monoclinic HfO2 (#14), Cu interstitial adjacent to a S-for-O substitution, charge +2, spin 1/2, on the O site with 3 Hf at a mean 2.08 Å, about C1 symmetry, nucleus: Cu with 3 O at 1.91 to 1.95 Å, 1 S at 2.25 Å and 2 Hf at 2.60 to 2.61 Å, part of the defect and with the most spin by r²SCAN on HSE06 geometries (remark: not checked against measurements) → e²Qq/h for ⁶³Cu 8.85 MHz
ZnO, Li interstitial adjacent to a Cu-for-Zn substitution, charge +1, spin 1/2, about C1 symmetry, nucleus: Cu with 4 O at 1.87 to 2.29 Å and 1 Li at 2.41 Å, part of the defect and with the most spin by HSE06 (remark: not checked against measurements) → e²Qq/h for ⁶³Cu 97.3 MHz, asymmetry parameter η 0.46